Calculated properties

According to DFT-r2SCAN, Cu$_2$HgSiTe$_2$Se$_2$ in Fmm2, #42 has a cell volume per atom of 25.3 Å3/atom.

At the DFT-r2SCAN level, the corundum-type Mg$_4$Nb$_2$O$_9$ (10$\bar{1}$2) surface shows a surface energy of 1.24 J/m².

According to Meep, on r2SCAN, Zr$_5$In$_3$C in P6$_3$/mcm, #193 has a wire-grid extinction ratio (ER) at λ = 365 nm of 23.5 dB and a pass-axis transmittance of the wire grid at 365 nm of 65 %.

According to an optimally tuned hybrid (PBE-based, with a spin-orbit correction), ordered CdSnAs$_{0.5}$P$_{1.5}$ in C2, #5 has a calculated energy difference ΔE$_g$ between the smallest direct and fundamental band gaps using the optimally tuned (OT) hybrid of 0.00 eV.

At the DFT-HSE06 level, Er$_2$Si$_4$CN$_6$ in P2$_1$/c, #14 shows a phonon MFP at 50% of cumulative κ$_L$ at 300 K from the HSE06 Boltzmann transport equation of 4.1 nm, a directionally averaged lattice thermal conductivity κ$_L$ of the isotopically pure crystal at 300 K from the HSE06 phonon BTE of 2.62 W/m·K, a Γ$_{4ph}$/Γ$_{total}$ of heat-carrying modes (300 K, BTE, HSE06) of 15.6 % and a κ$_{ph}$ at 300 K along the most thermally conductive direction, from the BTE at the HSE06 level of 2.93 W/m·K.

According to a calculation of effective masses (r2SCAN on HSE06's structure, without spin-orbit coupling), TaSbO$_4$ in Pnna, #52 has a splitting between the top two valence bands at the VBM of 0.24 eV.

According to DFT-HSE06, Ba$_2$AgCoN$_2$ in Pmmm, #47 has a calculated bandgap energy of 0.51 eV.

According to DFT-r2SCAN, the (100) surface of SrFe4Sb12 in Im-3 has a surface energy of 0.69 J/m².

At the DFT-r2SCAN level, Y$_3$ONS$_2$ in C2/m, #12 shows a formation energy of -2.69 eV atom⁻¹.

According to DFT-r2SCAN, K5AuP2 in P63/mmc has a mass density of 2.92 g cm⁻³, a decomposition energy (negative if stable) of -26 meV/atom and an E$_{coh}$ of 2.31 eV atom⁻¹.

According to DFT-HSE06, Lu2HgO4 in C2/m has a calculated bandgap energy of 3.55 eV.

According to linear response in r2SCAN, Sc4Ga3Ge in Imm2 has an electron-phonon coupling constant λ of 0.41.